Computed values

r²SCAN predicts that the Hf₅Ge₂Si₂(010) surface [No. 62] has an E_ad (intact H₂O, r2SCAN) of -1.19 eV.
r²SCAN+rVV10 gives Ho₃Pt₄Al₄ [No. 71] a crystal elongation from the Wulff construction of 1, an equilibrium crystal shape (ECS) flatness of 1.123, a percentage of total facet area from the dominant form in the equilibrium morphology of 28 %, a weighted surface energy γ̄ (Wulff shape) of 1.66 J/m2, a formation energy at a particle size of 5 nm of -0.980 eV/atom and an equilibrium crystal shape (ECS) sphericity Ψ of 0.96.
r²SCAN predicts that the (013) surface of W2MoMn3B4 [Amm2] has a surface energy γ of 3.04 J/m2.
HSEsol gives K₈Ag₈Bi₇GaCl₄₀ [No. 2] an E_form of -1.22 eV/atom.
r²SCAN predicts that CuMg2AlSe4 [I-4] has a crystal density of 3.96 g/cm^3, a ΔE vs. competing phases of 15 meV/atom and a cohesive energy (E_coh) of 3.73 eV/atom.
r²SCAN+rVV10 predicts that Ba₃CuZn₃ [No. 44] has a magnetic moment of 0.00 μB/atom.
r²SCAN gives Na₂BaSi₄ [No. 46] an E_form of -0.24 eV/atom.
revTPSS gives NbW5 [Cmmm] a mean atomic volume of 15.9 A^3/atom.
r²SCAN predicts that Zr₂Ti₂Co₂Ga₅ [No. 10] has a crystal density of 7.01 g/cm^3, a ΔE vs. competing phases of 132 meV/atom, a cohesive energy (E_coh) of 4.50 eV/atom and a total density of states (TDOS) at E_F of 0.42 per eV per atom.
r²SCAN gives Ag₃SbS₄ [No. 121] a shear modulus of elasticity of 12 GPa and a Young's modulus E of 33 GPa.
r²SCAN predicts that HfTiW4 [F-43m] has a theoretical VBM–CBM gap of 0.00 eV.
HSE06 predicts that CaLa₂S₄ (calcium lanthanum sulphide) [No. 122] has a theoretical direct band gap of 3.06 eV and a theoretical E_g^SOC of 3.00 eV. Experimentally, CaLa2S4 (Th3P4 type, I-43d) has a band gap of 2.7 eV (powder).
r²SCAN+rVV10 gives Y13Cd2 [P-1] a mean atomic volume of 31.0 A^3/atom.
r²SCAN predicts that the (001) face of Cd₂Sb₂O₇ (cadmium pyroantimonate) [No. 74] (remark: perhaps lowered by a distortion) has a surface energy γ of 1.53 J/m2.
r²SCAN predicts that Fe₃Sn₄ [No. 12] has a largest local moment of 2.66 Bohr magnetons, a μ_0M_s of 0.00 T, a magnitude of the spin polarization at the Fermi level of 0.00 % and an E(lowest non-FM order) − E(FM) of -19 meV per magnetic atom.
the study of adsorption in the RPA (on RPBE's orbitals and structures) gives the (0001) surface of V2AlC MAX phase [P63/mmc] an E_top − E_other for CO (RPA, most favorable other site) of 0.53 eV.